{"compound": "TaSi3CGe3", "space_group": "P3m1", "method": "GFN1-xTB (tight binding)", "minimum optical phonon frequency ω_min at the Γ point (imaginary modes negative) [cm^-1]": 42.19}
{"compound": "CrAlF6", "space_group": "Fm-3m", "method": "HSE06 hybrid DFT", "magnetic moment [μB/atom]": 0.38}
{"compound": "SrTe3", "space_group": "P-42_1m", "method": "MACE-MPA-0 (machine-learned potential)", "minimum optical phonon frequency ω_min at the Γ point (imaginary modes negative) [cm^-1]": 24.84}
{"compound": "AgIn2F7", "space_group": "R-3m", "method": "vdW-DF-cx", "atomic volume [Å^3/atom]": 13.7}
{"compound": "Pt5PdB2", "space_group": "Immm", "method": "MACE-MPA-0 (machine-learned potential)", "formation energy from the elements [eV/atom]": -0.21}
{"compound": "MoNbF6", "space_group": "Fm-3m", "method": "DFT (PBEsol)", "density of states N(E) averaged over approximately E_F ± 0.2 eV [states/eV per atom]": 0.575, "degree of spin polarisation around E_F [%]": -100, "highest spin moment of any atom [μB]": 2.129}
{"compound": "PdGeS", "space_group": "Pca2_1", "method": "DFT-LDA", "remark": "doubtful: it includes the strain energy of another functional's geometry", "formation energy from the elements [eV/atom]": -0.60}
{"compound": "WS2", "system": "sheet", "method": "DFT-LDA", "electron affinity (EA) [eV]": 3.94}
{"compound": "SnSi4Ge4C", "space_group": "Cm", "system": "+2.25% biaxial strain in the (100) plane", "method": "r2SCAN+SOC", "atomic volume [Å^3/atom]": 20.6}
{"compound": "Au6PtAg", "space_group": "I4/mmm", "method": "DFT (PBEsol)", "bulk elastic modulus [GPa]": 179}
{"compound": "Ni5Pr", "space_group": "P6/mmm", "system": "under biaxial strain of +2.4% in the (0001) plane, other dimensions fixed", "experiment": "unstrained Ni5Pr (hexagonal, P6/mmm): band gap = 0 eV (a metal, no gap)", "method": "DFT (PBEsol)", "theoretical energy gap [eV]": 0.00}
{"compound": "IrB2", "space_group": "Pmmn", "system": "under 20 GPa", "method": "TASK", "reflectivity R(λ = 589 nm) [%]": 55.44, "refractive index at 589 nm": 2.880, "absorption index k at 589 nm": 3.286, "refractive index at 193 nm": 2.227, "absorption index k at 193 nm": 1.838}